Relaxed structures from a DFT study of one impact of a neutral 25 eV Ar atom on Ge(100)-(2×1), with one Cl on each dimer atom; incident along the normal, on a line that passes 0.90 Å from Cl 2.0 Å above the top and 0.65 Å from Ge at the top

They can include metastable forms, forms that only their symmetry keeps from distorting, and reference structures, such as a clean host or a free molecule. Many lattices were held, and may come from another functional. Learned potentials proposed many of the starting structures, and made any amorphous part.

A slab (16 Cl, 144 Ge and 32 H atoms), relaxed in r2SCAN with the first 64 atoms held:
192
Lattice="11.3135 11.3135 0 -11.3135 11.3135 0 0 0 28.1" pbc="T T F"
H -0.846 1.982 2
H 0.846 3.674 2
H -3.676 4.809 2.005
H 1.982 4.811 2
H -1.98 6.505 2.005
H 3.675 6.503 2
H -6.503 7.639 2
H -0.848 7.637 2.005
H 4.811 7.639 2
H -4.811 9.331 2
H 0.848 9.333 2.005
H 6.503 9.331 2
H -9.333 10.465 2.005
H -3.675 10.467 2
H 1.98 10.465 2.005
H 7.639 10.467 2
H -7.637 12.162 2.005
H -1.982 12.16 2
H 3.676 12.162 2.005
H 9.331 12.16 2
H -6.505 13.294 2.005
H -0.846 13.296 2
H 4.809 13.294 2.005
H -4.809 14.99 2.005
H 0.846 14.988 2
H 6.505 14.99 2.005
H -3.676 16.122 2.005
H 1.982 16.124 2
H -1.98 17.818 2.005
H 3.675 17.816 2
H -0.848 18.951 2.005
H 0.848 20.647 2.005
Ge 0 2.828 2.937
Ge -2.828 5.657 2.937
Ge 2.828 5.657 2.937
Ge -5.657 8.485 2.937
Ge 0 8.485 2.937
Ge 5.657 8.485 2.937
Ge -8.485 11.313 2.937
Ge -2.828 11.313 2.937
Ge 2.828 11.313 2.937
Ge 8.485 11.313 2.937
Ge -5.657 14.142 2.937
Ge 0 14.142 2.937
Ge 5.657 14.142 2.937
Ge -2.828 16.97 2.937
Ge 2.828 16.97 2.937
Ge 0 19.799 2.937
Ge 1.414 1.414 4.351
Ge -1.414 4.243 4.351
Ge 4.243 4.243 4.351
Ge -4.243 7.071 4.351
Ge 1.414 7.071 4.351
Ge 7.071 7.071 4.351
Ge -7.071 9.899 4.351
Ge -1.414 9.899 4.351
Ge 4.243 9.899 4.351
Ge 9.899 9.899 4.351
Ge -4.243 12.728 4.351
Ge 1.414 12.728 4.351
Ge 7.071 12.728 4.351
Ge -1.414 15.556 4.351
Ge 4.243 15.556 4.351
Ge 1.414 18.384 4.351
Ge -2.839 2.84 5.746
Ge -0.011 5.668 5.746
Ge -8.496 8.496 5.746
Ge 2.817 8.496 5.746
Ge -5.668 11.325 5.746
Ge 5.646 11.325 5.746
Ge -2.839 14.153 5.746
Ge -0.011 16.981 5.746
Ge -0.011 0.011 5.77
Ge 2.818 2.839 5.77
Ge -5.667 5.667 5.77
Ge 5.646 5.667 5.77
Ge -2.839 8.496 5.77
Ge 8.474 8.496 5.77
Ge -0.011 11.324 5.77
Ge 2.818 14.153 5.77
Ge -1.442 1.442 7.171
Ge -4.239 4.239 7.166
Ge 1.387 4.27 7.171
Ge -7.098 7.099 7.171
Ge -1.41 7.067 7.165
Ge 4.215 7.099 7.171
Ge -9.895 9.896 7.165
Ge -4.27 9.927 7.171
Ge 1.418 9.896 7.165
Ge 7.043 9.927 7.171
Ge -7.067 12.724 7.165
Ge 4.247 12.724 7.165
Ge -1.442 12.755 7.171
Ge -4.239 15.552 7.166
Ge 1.387 15.584 7.171
Ge -1.41 18.381 7.165
Ge -0.04 2.868 8.582
Ge -2.825 5.653 8.575
Ge 2.789 5.696 8.582
Ge -5.696 8.525 8.582
Ge 0.004 8.482 8.575
Ge 5.617 8.525 8.582
Ge -8.481 11.31 8.575
Ge 2.832 11.31 8.575
Ge -2.868 11.353 8.582
Ge 8.446 11.353 8.582
Ge -5.653 14.138 8.575
Ge 5.66 14.138 8.575
Ge -0.039 14.181 8.582
Ge -2.825 16.967 8.575
Ge 2.789 17.01 8.582
Ge 0.004 19.795 8.575
Ge 1.395 1.434 9.909
Ge 4.223 4.262 9.909
Ge -4.261 7.091 9.909
Ge 7.052 7.091 9.909
Ge -1.433 9.919 9.909
Ge 9.88 9.919 9.909
Ge 1.395 12.747 9.909
Ge 4.223 15.575 9.909
Ge -1.437 4.265 10.072
Ge 1.392 7.093 10.071
Ge -7.093 9.922 10.072
Ge 4.22 9.922 10.072
Ge -4.265 12.75 10.071
Ge 7.049 12.75 10.071
Ge -1.437 15.578 10.072
Ge 1.392 18.407 10.071
Ge -0.022 0.022 11.286
Ge 2.806 2.851 11.286
Ge -5.679 5.679 11.286
Ge 5.635 5.679 11.286
Ge -2.85 8.508 11.286
Ge 8.463 8.508 11.286
Ge -0.022 11.336 11.286
Ge 2.806 14.164 11.286
Ge -2.851 2.851 11.517
Ge -0.023 5.68 11.517
Ge -8.508 8.508 11.517
Ge 2.805 8.508 11.517
Ge -5.68 11.337 11.518
Ge 5.634 11.337 11.518
Ge -2.851 14.164 11.517
Ge -0.023 16.993 11.517
Ge -1.374 1.375 12.83
Ge 1.454 4.204 12.83
Ge -7.031 7.032 12.829
Ge 4.282 7.032 12.829
Ge -1.499 7.155 12.829
Ge -4.203 9.86 12.83
Ge 7.111 9.86 12.83
Ge 1.329 9.983 12.83
Ge -1.374 12.688 12.83
Ge -7.156 12.812 12.83
Ge 4.158 12.812 12.83
Ge 1.454 15.517 12.83
Ge -4.328 15.639 12.829
Ge 6.986 15.639 12.829
Ge -1.499 18.468 12.829
Ge 1.329 21.296 12.83
Ge 0.501 2.328 14.08
Ge 3.329 5.157 14.079
Ge -3.368 6.195 14.079
Ge -5.155 7.984 14.078
Ge 6.158 7.984 14.078
Ge -0.54 9.024 14.081
Ge -2.328 10.813 14.079
Ge 8.985 10.813 14.079
Ge -9.025 11.852 14.08
Ge 2.289 11.852 14.08
Ge 0.501 13.641 14.08
Ge -6.197 14.681 14.081
Ge 5.116 14.681 14.081
Ge 3.329 16.471 14.079
Ge -3.368 17.508 14.079
Ge -0.54 20.337 14.081
Cl -0.018 2.844 16.108
Cl -2.848 5.679 16.107
Cl 2.81 5.676 16.106
Cl -5.673 8.5 16.107
Cl -0.024 8.509 16.111
Cl 5.641 8.5 16.107
Cl -8.505 11.335 16.108
Cl -2.847 11.332 16.107
Cl 2.808 11.335 16.108
Cl 8.467 11.332 16.107
Cl -5.679 14.167 16.11
Cl -0.018 14.158 16.108
Cl 5.634 14.167 16.11
Cl -2.848 16.992 16.107
Cl 2.81 16.99 16.106
Cl -0.024 19.823 16.111

A slab after an impact (16 Cl, 144 Ge and 32 H atoms), relaxed in r2SCAN with the first 64 atoms held:
192
Lattice="11.3135 11.3135 0 -11.3135 11.3135 0 0 0 28.1" pbc="T T F"
H -0.846 1.982 2
H 0.846 3.674 2
H -3.676 4.809 2.005
H 1.982 4.811 2
H -1.98 6.505 2.005
H 3.675 6.503 2
H -6.503 7.639 2
H -0.848 7.637 2.005
H 4.811 7.639 2
H -4.811 9.331 2
H 0.848 9.333 2.005
H 6.503 9.331 2
H -9.333 10.465 2.005
H -3.675 10.467 2
H 1.98 10.465 2.005
H 7.639 10.467 2
H -7.637 12.162 2.005
H -1.982 12.16 2
H 3.676 12.162 2.005
H 9.331 12.16 2
H -6.505 13.294 2.005
H -0.846 13.296 2
H 4.809 13.294 2.005
H -4.809 14.99 2.005
H 0.846 14.988 2
H 6.505 14.99 2.005
H -3.676 16.122 2.005
H 1.982 16.124 2
H -1.98 17.818 2.005
H 3.675 17.816 2
H -0.848 18.951 2.005
H 0.848 20.647 2.005
Ge 0 2.828 2.937
Ge -2.828 5.657 2.937
Ge 2.828 5.657 2.937
Ge -5.657 8.485 2.937
Ge 0 8.485 2.937
Ge 5.657 8.485 2.937
Ge -8.485 11.313 2.937
Ge -2.828 11.313 2.937
Ge 2.828 11.313 2.937
Ge 8.485 11.313 2.937
Ge -5.657 14.142 2.937
Ge 0 14.142 2.937
Ge 5.657 14.142 2.937
Ge -2.828 16.97 2.937
Ge 2.828 16.97 2.937
Ge 0 19.799 2.937
Ge 1.414 1.414 4.351
Ge -1.414 4.243 4.351
Ge 4.243 4.243 4.351
Ge -4.243 7.071 4.351
Ge 1.414 7.071 4.351
Ge 7.071 7.071 4.351
Ge -7.071 9.899 4.351
Ge -1.414 9.899 4.351
Ge 4.243 9.899 4.351
Ge 9.899 9.899 4.351
Ge -4.243 12.728 4.351
Ge 1.414 12.728 4.351
Ge 7.071 12.728 4.351
Ge -1.414 15.556 4.351
Ge 4.243 15.556 4.351
Ge 1.414 18.384 4.351
Ge -2.842 2.843 5.743
Ge -0.001 5.656 5.74
Ge 2.847 8.463 5.738
Ge -5.659 11.312 5.738
Ge 5.646 11.333 5.741
Ge -2.811 14.119 5.743
Ge -0.013 16.982 5.741
Ge 2.816 19.808 5.738
Ge 2.826 2.824 5.769
Ge -5.667 5.668 5.767
Ge -2.828 8.482 5.769
Ge 8.462 8.5 5.76
Ge 0.016 11.295 5.767
Ge 11.299 11.324 5.768
Ge 2.816 14.153 5.766
Ge -5.642 16.947 5.767
Ge -1.45 18.36 7.141
Ge 1.381 4.244 7.161
Ge -4.222 4.26 7.17
Ge 4.23 7.049 7.16
Ge -1.379 7.068 7.166
Ge -4.268 9.908 7.158
Ge 1.463 9.875 7.153
Ge 7.024 9.915 7.161
Ge -7.069 12.69 7.164
Ge -1.423 12.71 7.167
Ge 4.268 12.749 7.164
Ge 9.855 12.742 7.162
Ge -4.228 15.499 7.162
Ge 1.372 15.563 7.159
Ge 4.203 18.397 7.158
Ge 1.401 21.186 7.159
Ge 2.886 11.287 8.546
Ge -0.041 19.77 8.535
Ge -0.048 2.843 8.567
Ge 2.802 5.648 8.566
Ge -2.792 5.656 8.581
Ge -5.699 8.506 8.559
Ge 0.057 8.46 8.571
Ge 5.622 8.483 8.567
Ge -8.483 11.269 8.571
Ge -2.849 11.302 8.575
Ge 8.423 11.341 8.57
Ge -5.631 14.069 8.578
Ge -0.03 14.144 8.575
Ge 5.679 14.169 8.589
Ge -2.817 16.914 8.562
Ge 2.781 16.988 8.56
Ge 1.384 1.394 9.887
Ge -4.218 7.13 9.897
Ge -1.362 9.91 9.898
Ge 9.853 9.89 9.887
Ge 1.462 12.719 9.862
Ge -7.074 15.514 9.886
Ge 4.226 15.602 9.939
Ge -4.256 18.347 9.883
Ge 1.315 18.341 9.994
Ge -1.43 4.236 10.071
Ge 1.437 7.049 10.059
Ge -7.093 9.866 10.065
Ge 4.237 9.873 10.055
Ge -4.236 12.674 10.081
Ge 7.032 12.726 10.071
Ge -1.442 15.524 10.061
Ge -5.633 5.749 11.299
Ge -2.77 8.498 11.283
Ge 0.066 11.323 11.254
Ge 11.259 11.316 11.256
Ge -8.489 14.095 11.255
Ge 2.841 14.119 11.276
Ge -5.655 16.919 11.261
Ge -2.845 19.76 11.26
Ge 2.684 19.796 11.403
Ge 0.03 5.623 11.491
Ge 2.835 8.465 11.51
Ge -5.665 11.254 11.537
Ge 5.625 11.294 11.511
Ge -2.797 14.066 11.519
Ge 8.448 14.148 11.508
Ge 0.003 16.897 11.511
Ge 3.944 18.145 12.681
Ge 1.478 4.129 12.806
Ge 4.304 6.96 12.797
Ge -1.397 7.134 12.802
Ge 7.103 9.793 12.798
Ge -4.026 9.921 12.846
Ge 1.419 9.996 12.817
Ge -7.141 12.746 12.806
Ge 4.141 12.74 12.837
Ge 9.917 12.661 12.821
Ge -1.132 12.78 12.804
Ge 1.317 15.257 12.817
Ge -4.295 15.554 12.792
Ge 6.962 15.635 12.814
Ge -1.48 18.4 12.787
Ge 1.286 21.261 12.788
Ge 0.516 2.255 14.045
Ge 3.349 5.09 14.039
Ge 6.177 7.904 14.048
Ge -0.452 9.026 14.039
Ge 8.96 10.77 14.037
Ge -2.126 10.923 13.999
Ge -9.014 11.781 14.029
Ge -6.179 14.618 14.039
Ge 5.101 14.637 14.04
Ge 3.173 16.251 14.016
Ge -3.344 17.431 14.029
Ge -0.572 20.295 14.037
Ge -3.169 6.039 14.091
Ge 2.19 11.945 14.118
Ge -4.452 8.166 14.516
Cl -6.776 8.17 14.564
Ge 0.359 13.742 14.57
Cl -2.492 5.317 16.001
Cl 2.93 11.232 16.042
Cl -2.584 11.626 15.996
Cl -2.767 16.898 16.042
Cl 2.704 16.869 16.031
Cl 0.096 2.721 16.107
Cl 2.835 5.62 16.064
Cl 5.7 8.408 16.087
Cl 0.014 8.48 16.078
Cl -8.495 11.252 16.057
Cl 8.461 11.294 16.067
Cl -5.691 14.098 16.073
Cl 5.667 14.225 16.08
Cl -0.014 19.812 16.064
Cl -4.141 8.627 16.583
